Computed values

When the reaction O-H* + SiMe4 → O-SiMe3* + CH4 (first ligand exchange) on amorphous SiO2 with 4.1 OH per nm² (1.45 nm² cell) is calculated with r2SCAN+rVV10 (remark: not checked against measurements; one patch of a glass that a learned potential made; the reference surface relaxed to a lower form), the ΔE_ads of the pre-reaction complex (negative when bound) is -0.62 eV, the reaction energy with reactants and products at infinite separation is -1.56 eV, the ΔE_rxn (separated reactants → separated products, best site found) is -1.62 eV, the reaction energy from isolated reactants to adsorbed products (before desorption) is -1.79 eV and the gaseous product desorption energy is 0.23 eV.

We ran HSE06 on r2SCAN geometries on an In atom (bonded to 5 O; 2.97 Å from the defect) at interstitial H (charge +1; as a hydroxyl; nearest metals Ga at 2.2 Å, Zn at 2.4 Å, Zn at 2.6 Å, Ga at 2.9 Å and In at 2.9 Å) in amorphous In-Ga-Zn oxide (In:Ga:Zn = 2:1:3) (remark: such values missed their lab check, which had only other elements; a learned potential made the glass) and found that its indium-115 quadrupolar coupling C_Q is 179 MHz.

When N(CH3)2 adsorbed on Si-terminated TaSi2(10-12) with 11.8 × 10¹⁴ atoms/cm² of predeposited Si (slab area 1.53 × 10⁻¹⁴ cm² per cell) is calculated with rev-vdW-DF2, the Bader net charge Q_ads is -0.71 e, the Δφ on adsorption is -0.45 eV and the maximum harmonic vibrational wavenumber of the adsorbate is 3003 cm⁻¹.

When SiFI(ads) → SiF(ads) + I(ads) on clean Si-terminated ZrSi2(021), axes c < a < b is calculated with r2SCAN+rVV10//rev-vdW-DF2 (remark: not checked against measurements), the ΔEr (each adsorbed species calculated separately) is -1.00 eV.